DFT results

1. scandium-doped Hf0.5Zr0.5O2 in the polar Pca2_1 phase, Sc on 6.25% of cation sites with compensating V_O on 1.56% of O sites, (001) film, equibiaxial strain -1%, one SQS realization (Hf15Zr15Sc2O63), lowest unconstrained path found for polarization switching in 32 f.u.: DFT-PBEsol (remark: not checked against measurements; the path passes a structure below both polar states) polarization reversal barrier 28.8 meV per formula unit
2. erbium-doped ZrO2 in the polar Pca2_1 phase, Er on 6.25% of cation sites with compensating V_O on 1.56% of O sites, zero external stress, one special quasi-random Zr30Er2O63 cell, domain-wall-free switching with interchange of the spacer and polar layers: HSE06 on r2SCAN+rVV10 geometries (remark: not checked against measurements) polarization reversal barrier 32.7 meV per formula unit
3. polar orthorhombic (Pca21) Hf0.5Zr0.5O2 with Si on 6.25% of the cation sites, (111) film at 0% biaxial strain, one quasi-random Hf15Zr15Si2O64 cell, uniform polarization reversal with oxygen crossing the cation planes, through Pbcm: r2SCAN+rVV10 (remark: not checked against measurements) polarization reversal barrier 186.0 meV per formula unit, energy of the polarization-reversed state with respect to the starting state, for a fixed dopant arrangement 0.6 meV per formula unit, ferroelectric polarization Ps along c, half of the total reversal 2P_s 81.0 μC/cm2, spontaneous polarization along the film normal 47.3 μC/cm2
4. Ga- and F-doped o-ZrO2 (Pca2₁), Ga on 3.12% of cation sites and F on 1.56% of anion sites, stress-free, one Zr31GaO63F SQS, homogeneous ferroelectric reversal, oxygen shifting across the cation planes via the Pbcm phase: HSE06 on r2SCAN+rVV10 geometries (remark: not checked against measurements) polarization reversal barrier 155.8 meV per formula unit
5. polar orthorhombic (Pca21) ZrO2, (001) film at -3% biaxial strain, uniform polarization reversal with the polar and spacer layers swapping roles: DFT-r2SCAN (remark: not checked against measurements) polarization reversal barrier 48.1 meV per formula unit, ferroelectric polarization Ps along c, half of the total reversal 2P_s 62.9 μC/cm2
6. wurtzite AlN alloyed with Ca and Zr at 4.17% and 4.17% of the cation sites, respectively, σ = 0, Al44Ca2Zr2N48 SQS (one configuration), lowest path found for P reversal of 48 f.u., no constraint on the path: r2SCAN+rVV10 (remark: not checked against measurements) polarization reversal barrier 81.3 meV per formula unit
7. wurtzite GaN with Mg on 16.7% of the cation sites and Hf on 16.7% of the cation sites, stress-free, one quasi-random Ga32Mg8Hf8N48 cell, uniform polarization reversal through the layered hexagonal structure: r2SCAN+rVV10 (remark: not checked against measurements) polarization reversal barrier 230.3 meV per formula unit, energy of the polarization-reversed state with respect to the starting state, for a fixed dopant arrangement -1.3 meV per formula unit, ferroelectric polarization Ps along c, half of the total reversal 2P_s 120.7 μC/cm2
8. Pca2_1 ZrO2:(Gd,Ce) with 6.25% Gd and 3.12% Ce on the cation sublattice and 1.56% charge-compensating V_O on the O sublattice, stress-free, one Zr29Gd2CeO63 SQS, homogeneous ferroelectric reversal, oxygen shifting across the cation planes via the Pbcm phase: HSE06 on r2SCAN+rVV10 geometries (remark: not checked against measurements) polarization reversal barrier 157.3 meV per formula unit
9. calcium-doped HfO2 in the polar Pca2_1 phase, Ca on 3.12% of cation sites with compensating V_O on 1.56% of O sites, biaxially strained (+1%) (001) film, single Hf31CaO63 SQS, coherent polarization reversal through the tetragonal structure: DFT (LDA) (remark: not checked against measurements; the tetragonal structure is no minimum here, so the path may pass by others) polarization reversal barrier 67.0 meV per formula unit, energy of the polarization-reversed state with respect to the starting state, for a fixed dopant arrangement 14.1 meV per formula unit, ferroelectric polarization Ps along c, half of the total reversal 2P_s 49.6 μC/cm2
10. Mg-doped wurtzite ZnO with Mg on 58.3% of cation sites, zero stress, one Mg28Zn20O48 SQS supercell, coherent switching path through the planar layered-hexagonal structure: DFT-PBEsol (remark: not checked against measurements) polarization reversal barrier 26.5 meV per formula unit, energy of the polarization-reversed state with respect to the starting state, for a fixed dopant arrangement -0.1 meV per formula unit
11. aluminum-doped Hf0.5Zr0.5O2 in the polar Pca2_1 phase, Al on 6.25% of cation sites with compensating V_O on 1.56% of O sites, ε = 0% (biaxial), (001) film, Hf15Zr15Al2O63 SQS supercell, uniform P reversal, oxygen moving across the cation planes via a Pbcm structure: DFT-r2SCAN (remark: not checked against measurements) polarization reversal barrier 160.8 meV per formula unit, energy of the polarization-reversed state with respect to the starting state, for a fixed dopant arrangement 12.2 meV per formula unit, ferroelectric polarization Ps along c, half of the total reversal 2P_s 74.1 μC/cm2
12. wurtzite AlN alloyed with Mg at 4.17% of the metal sites and O at 4.17% of the non-metal sites, zero stress, one Al46Mg2N46O2 SQS supercell, coherent switching path through the planar layered-hexagonal structure: DFT-PBEsol (remark: not checked against measurements) polarization reversal barrier 171.4 meV per formula unit, energy of the polarization-reversed state with respect to the starting state, for a fixed dopant arrangement -0.1 meV per formula unit
13. polar orthorhombic (Pca21) ZrO2 with Ti on 6.25% of the cation sites, (111) layer under equibiaxial strain of -3%, one Zr30Ti2O64 special quasi-random cell, domain-wall-free switching with interchange of spacer and polar sublayers: DFT-r2SCAN (remark: not checked against measurements) polarization reversal barrier 17.6 meV per formula unit, energy of the polarization-reversed state with respect to the starting state, for a fixed dopant arrangement 0.0 meV per formula unit, ferroelectric polarization Ps along c, half of the total reversal 2P_s 59.1 μC/cm2
14. chromium-doped ZrO2 in the polar Pca2_1 phase, Cr on 6.25% of cation sites with compensating V_O on 1.56% of O sites, σ = 0, Zr30Cr2O63 SQS (one configuration), lowest path found for P reversal of 32 f.u., no constraint on the path: DFT-r2SCAN (remark: not checked against measurements; the saddle is unconfirmed) polarization reversal barrier 26.2 meV per formula unit
15. polar orthorhombic (Pca21) ZrO2 with Sn on 18.8% of the cation sites, stress-free, one Zr26Sn6O64 SQS, homogeneous ferroelectric reversal, oxygen shifting across the cation planes via the Pbcm phase: HSE06 on r2SCAN+rVV10 geometries (remark: not checked against measurements) polarization reversal barrier 170.6 meV per formula unit
16. Lu-doped wurtzite AlN with Lu on 33.3% of cation sites, (0001) film, equibiaxial strain +3%, one SQS realization (Al32Lu16N48), lowest unconstrained path found for polarization switching in 48 f.u.: DFT (LDA) (remark: not checked against measurements) polarization reversal barrier 43.9 meV per formula unit